r2SCAN+U and HSE06 predicts that Sr2MnTiO6 (space group Fm-3m, No. 225) has an electronic contribution to the dielectric constant of 5.79, an ionic dielectric constant ε_ion of 51.1, a n of 2.41, a birefringence Δn of 0.000, a reflectance R (hν < Eg) of 0.170 and a high-frequency polarizability α∞ of 16.8 Å³ per formula unit.
r2SCAN predicts that BaSbF7 (space group P-1) has an electronic contribution to the dielectric constant of 2.24, an ionic dielectric constant ε_ion of 5.46, a n of 1.50, a birefringence Δn of 0.025, a reflectance R (hν < Eg) of 0.040 and a high-frequency polarizability α∞ of 9.33 Å³ per formula unit.
r2SCAN predicts that K3SiF7 (space group P4/mbm) has an electronic contribution to the dielectric constant of 1.93, an ionic dielectric constant ε_ion of 5.56, a n of 1.39, a birefringence Δn of 0.007, a reflectance R (hν < Eg) of 0.027 and a high-frequency polarizability α∞ of 9.09 Å³ per formula unit.
HSE06 gives RbNaO (space group P4/nmm, No. 129) an electronic contribution to the dielectric constant of 2.98, a n of 1.73, a birefringence Δn of 0.026, a reflectance R (hν < Eg) of 0.071 and a high-frequency polarizability α∞ of 5.07 Å³ per formula unit.
r2SCAN gives filled skutterudite ThOs4As12 an electronic contribution to the dielectric constant of 21.8, an ionic dielectric constant ε_ion of 39.9, a n of 4.67, a birefringence Δn of 0.000, a reflectance R (hν < Eg) of 0.419 and a high-frequency polarizability α∞ of 65.4 Å³ per formula unit.
r2SCAN predicts that Ag3AuO2 (space group R-3m, No. 166) has an electronic contribution to the dielectric constant of 7.03, an ionic dielectric constant ε_ion of 1.95, a n of 2.65, a birefringence Δn of 0.125, a reflectance R (hν < Eg) of 0.205 and a high-frequency polarizability α∞ of 17.0 Å³ per formula unit.
r2SCAN+U and HSE06 gives AgCoF5 (space group C2/c, No. 15) an electronic contribution to the dielectric constant of 3.10, an ionic dielectric constant ε_ion of 3.89, a n of 1.76, a birefringence Δn of 0.364, a reflectance R (hν < Eg) of 0.076 and a high-frequency polarizability α∞ of 9.41 Å³ per formula unit.
HSE06 predicts that FeTe6O13 (space group P-1, No. 2) has an electronic contribution to the dielectric constant of 4.65, a n of 2.16, a birefringence Δn of 0.124, a reflectance R (hν < Eg) of 0.134 and a high-frequency polarizability α∞ of 38.1 Å³ per formula unit.
r2SCAN and r2SCAN+rVV10 predicts that Ba2CuO2Br (space group R-3m) has an electronic contribution to the dielectric constant of 3.65, an ionic dielectric constant ε_ion of 4.32, a n of 1.91, a birefringence Δn of 0.076, a reflectance R (hν < Eg) of 0.098 and a high-frequency polarizability α∞ of 17.2 Å³ per formula unit.
r2SCAN predicts that SrMg2Ga2N4 (space group Cm, No. 8) has an electronic contribution to the dielectric constant of 5.47, an ionic dielectric constant ε_ion of 10.4, a n of 2.34, a birefringence Δn of 0.046, a reflectance R (hν < Eg) of 0.161 and a high-frequency polarizability α∞ of 16.5 Å³ per formula unit.
HSE06 gives Au2(SeO3)2(SeO4) (space group Cmc21, No. 36) an electronic contribution to the dielectric constant of 3.96, a n of 1.99, a birefringence Δn of 0.416, a reflectance R (hν < Eg) of 0.110 and a high-frequency polarizability α∞ of 25.8 Å³ per formula unit.
r2SCAN predicts that Ca2MgO3 (space group P-3m1) has an electronic contribution to the dielectric constant of 3.45, an ionic dielectric constant ε_ion of 10.2, a n of 1.86, a birefringence Δn of 0.001, a reflectance R (hν < Eg) of 0.090 and a high-frequency polarizability α∞ of 7.89 Å³ per formula unit.